DFT results

## NiAu3As8 in R-3
MACE-MPA-0 (machine-learned potential) results
Voigt–Reuss–Hill shear modulus: 36.19 GPa
VRH Young's modulus: 95.91 GPa
C11: 143.2 GPa
C12: 70.23 GPa
C13: 68.14 GPa
C33: 125.4 GPa

## Cr4AuGeC2 in P-6m2
MACE-MPA-0 (machine-learned potential) results
Voigt–Reuss–Hill shear modulus: 58.06 GPa
VRH Young's modulus: 155.1 GPa
C11: 247.8 GPa
C12: 99.81 GPa
C13: 118.8 GPa
C33: 249.7 GPa

## Cu2Ca2PAs in P-6m2
PET-MAD-S 1.6 (machine-learned potential) results
Voigt–Reuss–Hill shear modulus: 49.23 GPa
VRH Young's modulus: 119.4 GPa
C11: 165.3 GPa
C12: 43.90 GPa
C13: 32.20 GPa
C33: 97.99 GPa

## AlIrLa in P-62m
PET-OMat-S (machine-learned potential) results
Voigt–Reuss–Hill shear modulus: 33.45 GPa
VRH Young's modulus: 90.48 GPa
C11: 129.6 GPa
C12: 70.71 GPa
C13: 96.35 GPa
C33: 156.4 GPa